When subsurface interstitial N under the Si-terminated C49-TiSi2(021) surface (axes a < c < b, the most weakly bound atom of an adsorbed layer of 4.9 N atoms/nm² (4 per cell), with the others left on the surface, most stable site 2.37 to 4.73 Å deep) is calculated with rev-vdW-DF2 (remark: the real surface would probably be partly covered by its own adatoms), the greatest distance moved by a host atom under the combined influence of the cell's N atoms is 0.41 Å and the substrate deformation energy per supercell caused by all its N atoms is 1.73 eV.